Computed values

With r2SCAN meta-GGA, we obtain for CaCuZn₄ in P6̄m2 a hyperbolic window width ΔE of 0.00 eV, a chroma C* of 7, a CIELAB L* of 82, an a* of 1, a b* component in CIE L*a*b* color space of 7 and a lowest principal plasma energy of 5.80 eV.
Calculations on TiMo₃ in Fm3̄m with r2SCAN meta-GGA yield a magnetic moment per atom of 0.00 μ_B/atom.